First-principles data

Formula & Symmetry & System & Method & Result \\
\hline
YIrSn & Pnma & 193Ir Mössbauer spectrum & r²SCAN & isomer shift against Ir metal (Ir) 0.53 mm/s \\
Ca$_{4}$Ni$_{2}$Zn$_{3}$ & C2/m, No. 12 & - & r²SCAN & electrons per atom (filled shells, Ni 3d) 9.1; band centre from the Fermi level (filled shells, Ni 3d) -1.64 eV; electrons per atom (filled shells, Zn 3d) 10; band centre from the Fermi level (filled shells, Zn 3d) -7.27 eV \\
C$_{7}$H$_{4}$CdN$_{4}$O$_{3}$ & P2$_{1}$/c, No. 14 & - & r2SCAN+rVV10 & energy above hull 161 meV/atom; cohesive energy 5.23 eV/atom; density 2.57 g/cm³ \\
CoP$_{3}$O$_{9}$ & Pccn, No. 56 & - & r2SCAN+U & energy above hull 0.0 meV/atom; density 3.02 g/cm³ \\
La$_{2}$NiSnN & P2$_{1}$/m, No. 11 & - & r²SCAN & elastic constant (C44) 41.6 GPa; elastic constant (C55) 29.4 GPa; elastic constant (C66) 35.0 GPa; elastic constant (C15) 10.8 GPa; elastic constant (C25) 2.4 GPa; elastic constant (C35) -11.9 GPa \\
Ba$_{2}$CuGa$_{3}$Ge$_{4}$ & P$\bar{4}$m2, No. 115 & - & r²SCAN & elastic constant (C11) 78.3 GPa; elastic constant (C12) 68.6 GPa; elastic constant (C13) 34.8 GPa; elastic constant (C33) 105 GPa; elastic constant (C44) 47.4 GPa; elastic constant (C66) 29.2 GPa \\
CsBiO$_{3}$ & R$\bar{3}$, No. 148 & - & HSE06 & calculated least direct gap 2.55 eV; calculated band gap with spin-orbit coupling 2.44 eV; calculated least direct gap with spin-orbit coupling 2.57 eV \\
BaEu(OH)$_{2}$Cl$_{2}$ & P3m1, No. 156 & - & r²SCAN & site moments (Eu) 6.77 μB \\